Calculated properties

formula	case	theory	remark	result
O vacancy near the amorphous Al₂O₃/amorphous InGa₃Zn₂O₈ interface	1.6 Å into the amorphous InGa3Zn2O8 from interface 2, at a site bonded to 1 Ga + 2 Zn	hybrid DFT (HSE06)	one site in one model; one charge is only metastable; includes a wider rearrangement of the stack; a lower structure may be missing; this method missed its lab check	E(+2/+1) − EV, with EV of amorphous InGa₃Zn₂O₈ 4.59 eV; Ec − E(+2/+1), amorphous InGa₃Zn₂O₈ -1.73 eV; E(+2/+1) − EV, with EV of amorphous Al₂O₃ 4.21 eV; Ec − E(+2/+1), amorphous Al₂O₃ 1.23 eV
a Ga vacancy with added H near the interface of amorphous HfO2 on amorphous InGa3Zn2O8	3.0 Å into the amorphous InGa3Zn2O8 from interface 1	HISS	one site in one model; the passivant doesn't stay bonded at the defect; the defect moves or rebonds away from this site; includes a wider rearrangement of the stack; an unsure charge correction; the same calculation in HSE06 missed its lab check	E(+4/+3) − EV, with EV of amorphous InGa₃Zn₂O₈ 1.29 eV